Calculated properties

Compound	Space group	Case	Method	Remark	Result
pristine NiAl(110)	-	ordered monolayer of the alkyne C10H18 (R-C≡CH → RCC* + ½ H2, R = octyl), 3.46 molecules per nm², 2 per cell	optB88-vdW on rev-vdW-DF2 geometries	not checked against measurements; noisy by about 0.05 eV	surface work function prior to functionalisation 4.88 eV
zinc blende AlN co-doped with 2.08% Li and 4.17% Ti on the cation sites	-	stress-free, one quasi-random Al45Ti2LiN48 cell	HSE06 on r2SCAN+rVV10 geometries	not checked against measurements	E_VBM − E_VBM(wurtzite), aligned at the anions 0.07 eV; LUMO level relative to the wurtzite phase's LUMO, aligned at the anions -0.92 eV
bare buckled-dimer Si(100)-p(2×2) surface	-	gain peak (mostly the wag of CH2 bonded to C and N) in the infrared difference spectrum (after less before, reacting groups only, field normal to the surface, 20 cm-1 line width) of the step Hf(NEtMe)4 → Hf(NEtMe)3* + NEtMe*, 1.2 nm² cell	r2SCAN+rVV10	the product may have lower forms	harmonic frequency ω 1385 cm⁻¹
aluminum	Fm-3m, no. 225	randomly placed Nb atoms on Al sites, 12.0 per 100 lattice sites	PBEsol	-	typical dNN(Nb–Nb) 2.89 angstrom; typical separation of Nb from its nearest Al neighbour 2.77 angstrom; typical dNN(Al–Al) 2.78 angstrom
a bilayer of H-WSTe (S-W-Te from the bottom) on H-WSTe (Te-W-S from the bottom) in AbA CbC stacking	-	sites lettered from the bottom, anions in capitals	r2SCAN+rVV10	not checked against measurements	ΔE relative to AbA BaB stacking 1.11 meV per unit cell; interlayer gap Δz between the interfacial atomic planes 3.025 angstrom; interlayer shear frequency ωS in the rigid-layer model 14.4 cm⁻¹; rigid-layer LBM frequency 24.3 cm⁻¹
H-covered AlN(0001)	-	neutral Sb atom on N's site, H on three top atoms in four, 1.00 nm² cell	r2SCAN+rVV10	includes a rearrangement of the surface; its k-points omit Γ, so the gap may be too wide	highest occupied level of the slab (with Sb in the sixth atomic layer, relative to vacuum) -7.81 eV; lowest unoccupied level of the slab (with Sb in the sixth atomic layer, relative to vacuum) -4.28 eV
P21/c monoclinic phase of Hf0.5Zr0.5O2 with Sc dopants on 12.5% of cation sites and Mo co-dopants on 6.25%	-	stress-free, one quasi-random Hf13Zr13Sc4Mo2O64 cell	PBEsol	not checked against measurements	energy relative to the polar o-phase (Pca2_1) -58.4 meV per formula unit
α-gallium(III) nitride	-	pair made of a Sn-on-Ga substitution and a B-on-Ga substitution, charge +1, atom: B with 4 N at 1.63 to 1.69 Å, part of the defect	r2SCAN ΔSCF	such values missed their lab check, which had only other elements	B 1s XPS chemical shift vs. B on the Ga site (q = 0) 0.45 eV; initial-state term of ΔEB(B 1s) (reference: B on the Ga site, defect charge 0) 0.44 eV; final-state contribution to the B 1s core-level shift relative to B on the Ga site in charge state 0 0.01 eV